DFT results

According to r2SCAN meta-GGA, tetragonal FePd8 [I4/mmm] has a heat of formation of -0.10 eV/atom.
At the r2SCAN meta-GGA level, tetragonal HfPd2Au [P4/mmm] shows a heat of formation of -0.68 eV/atom.
At the r2SCAN meta-GGA level, cubic AgAuZnAl [F-43m] shows a heat of formation of -0.17 eV/atom.
According to r2SCAN meta-GGA, tetragonal Na4OIBr [I4mm] has a heat of formation of -1.54 eV/atom.
According to r2SCAN meta-GGA, orthorhombic TiRu4Si3 [Pmmm] has a heat of formation of -0.75 eV/atom.
According to r2SCAN meta-GGA, trigonal MgGaAlF6 [P312] has a heat of formation of -3.31 eV/atom.
According to r2SCAN meta-GGA, monoclinic LaY4Se5 [C2/m] has a heat of formation of -2.06 eV/atom.
According to r2SCAN meta-GGA, SrCaLaSbO6 [P-1] has a heat of formation of -2.84 eV/atom.
At the r2SCAN+rVV10 level, Ba2MgS2Cl2 [I4/mmm] shows a heat of formation of -2.42 eV/atom.
At the r2SCAN meta-GGA level, orthorhombic RbLi6(BO3)2F [Pnma] shows a heat of formation of -2.47 eV/atom.
At the r2SCAN+rVV10 level, monoclinic C14H14O3 [P2_1] shows a heat of formation of -0.23 eV/atom.
At the r2SCAN meta-GGA level, tetragonal Sc3VO [P4/mmm] shows a heat of formation of -1.22 eV/atom.